Computed values

Q: What does binary-encounter-Bethe (BEB) theory on Hartree-Fock orbitals with an ωB97M-V threshold give for gaseous CuH(dmap) (name: (1-dimethylamino-2-propoxo)hydridocopper) (remark: not checked against measurements; Hartree-Fock's electronic state may differ from DFT's)?
A: The electron-impact ionization rate coefficient (Maxwellian electrons, kT = 2 eV) is 3.7e-16 m³/s, the electron-impact ionization rate coefficient (Maxwellian electrons, kT = 3 eV) is 3e-15 m³/s, the electron-impact ionization rate coefficient (Maxwellian electrons, kT = 5 eV) is 2e-14 m³/s and the electron-impact ionization rate coefficient (Maxwellian electrons, kT = 10 eV) is 1.1e-13 m³/s.

Task: estimate the r2SCAN+rVV10 result for the reaction BuCN → C5H8N* + H* (by C-H scission, on the surface's metal atoms; BuCN = pentanenitrile) on clean TiN(100) (1.16 nm² cell).
Answer: Bader charge of the reacting Ti atom at the transition state 1.82 e, Bader charge of the reacting C atom at the transition state -0.06 e and Bader charge of the reacting H atom at the transition state -0.19 e